Computed values

According to LDA, hexagonal VSe in No. 194 (+0.8% uniaxial strain parallel to [1$\bar{1}$00]) (remark: not the ground state) has a magnetic moment of 1.30 μB per atom.

At the PBEsol level, orthorhombic MnFeGe in No. 59 shows a magnetic moment of 1.58 μB per atom.

According to HSE06, tetragonal LaNd$_2$SnO in No. 123 (ε$_{biax}$ = -2% in the (001) plane) has a magnetic moment of 1.58 μB per atom.

According to PBEsol, FePd2Se2 in Ibam (-2.4% uniaxial strain along [010]) has a magnetic moment of 0.00 μB per atom.